Ru(0001), with a quarter layer of O in hcp hollows (2×2), surface Ru atom (bonded to O and 9 Ru, and to Si of the adsorbate; 1.0 Å below the adsorbate-free surface's top heavy atom; one of 2 alike) beside intact adsorbed SiH3, coverage 0.99 per nm² | r²SCAN on r²SCAN+rVV10 geometries (remark: at best metastable, as a reacted form is lower) | Bader charge of Ru (ground state): 0.03 e | Bader charge of Ru (with the core hole, counting its charge): -0.26 e | range of the initial-state Ru 3d5/2 shifts over the like atoms (highest less lowest): 0.12 eV
clean RuAl(110), surface Ru atom (bonded to 6 Al and 4 Ru, and to C of the adsorbate; 0.1 Å above the adsorbate-free surface's top heavy atom; one of 2 alike) beside intact adsorbed CH3, coverage 1.00 per nm² | r²SCAN on r²SCAN+rVV10 geometries | Bader charge of Ru (ground state): -1.52 e | Bader charge of Ru (with the core hole, counting its charge): -1.39 e